Simulation summary

rubidium nickel scandium fluoride (RbNiScF<sub>6</sub>) (space group Imma) by r²SCAN+U -> hole effective mass along a 1.8 m₀
sodium manganese titanium selenide (Na<sub>2</sub>MnTi<sub>2</sub>Se<sub>6</sub>) (space group C2/m) by r2SCAN -> hole effective mass along the b axis 0.27 m₀, hole effective mass along a 0.59 m₀, effective mass of holes along c* 20 m₀
nickel palladium uranium oxide (NiPdUO<sub>6</sub>) (space group P4<sub>2</sub>nm) by r²SCAN+U -> in-plane (ab) hole effective mass 12 m₀, m<sub>h</sub>* along c 31 m₀
Ca₂ZnIrO₆ (space group C2/m, #12) by r2SCAN -> valence-band hole effective mass at an angle of 13° to the reciprocal axis c* 1.4 m₀, hole effective mass along the b axis 1.4 m₀, valence-band hole effective mass at an angle of 13° to a 2.2 m₀
C<sub>22</sub>H<sub>16</sub>O<sub>2</sub> (space group Pc) by r²SCAN+rVV10 -> m<sub>h</sub>* along c 1.3 m₀, hole effective mass along the b axis 1.7 m₀
cesium scandium neptunium sulfide (Cs<sub>3</sub>Sc<sub>3</sub>NpS<sub>8</sub>) (space group R-3m) by r²SCAN+rVV10 -> in-plane (ab) hole effective mass 8.3 m₀, m<sub>h</sub>* along c 14 m₀
rubidium gallium sulfide (RbGa<sub>3</sub>S<sub>5</sub>) (space group P2<sub>1</sub>/c) by r²SCAN+rVV10 -> valence-band hole effective mass at an angle of 5° to a 1.6 m₀, hole effective mass along the b axis 2.4 m₀, valence-band hole effective mass at an angle of 5° to the reciprocal axis c* 8.8 m₀
Cu<sub>6</sub>TeSe<sub>2</sub> (space group C2/c) by r2SCAN -> m<sub>h</sub>* along [10−1] 0.22 m₀, valence-band hole effective mass at an angle of 21° to the reciprocal axis c* 0.77 m₀, hole effective mass along the b axis 5.3 m₀